Simulation summary

| compound | symmetry | case | functional | remark | result | experiment |
|---|---|---|---|---|---|---|
| C13H6Cl2N3O2 | P21/c | -1.5% biaxial strain in the (001) plane | N12-SX | - | calculated band gap 1.2 eV | - |
| I₆NaTa | C2/m | -2% biaxial strain in the (010) plane | HSE06+D3 | - | calculated smallest direct gap 1.794 eV; energy relative to the unstrained cell 2.722 meV/atom; mean in-plane stress, positive in tension -0.534 GPa | - |
| AgCdRbS₂ | P2/c | - | DFT-r2SCAN | - | mean distance from the Rb site to its 6 nearest neighbours 3.613 Å | - |
| Fe₅NiPt₄ | Pmmm | - | EAM (force field) | without LO-TO splitting | highest zone-center phonon frequency 259 cm⁻¹ | - |
| YFeIn5 | P4/mmm | - | MACE-MPA-0 (machine-learned potential) | - | bulk modulus 68 GPa | - |
| Al₂Co₃Fe | P4/mmm | +1% uniaxial strain along [001] | DFT-PBEsol | - | net magnetic moment 0.8 μB per atom | - |
| ScMnGe | I4/mmm | - | HISS | - | net magnetic moment 1.6 μB per atom | - |
| TiZr3SSe7 | P3m1 | - | PBEsol+DMFT | - | largest lasting moment of a d shell in the paramagnet 0.044 μB; largest instantaneous moment of a d shell 1.440 μB | - |
| MnNb₃O₆ | P6₃22 | - | DFT-r2SCAN | - | density of states within about 0.4 eV of the Fermi level 0.329 states/eV per atom; spin polarisation near the Fermi level 53.51 %; largest spin moment on one atom 4.401 μB | - |
| Cu₂PdTe₆ | P3̄1m | +1% biaxial strain in the (0001) plane | DFT-PBEsol | - | volume 23 Å³ per atom | - |
| FeTi₅Zn₄ | P4/mmm | - | DFT (LDA) | - | bulk modulus 149 GPa | - |
| delafossite silver indium oxide | - | -3% biaxial strain in the (11-20) plane | DFT-HSE06 | - | calculated band gap 1.7 eV | unstrained AgInO2 (α, delafossite, R-3m): band gap 1.9 eV |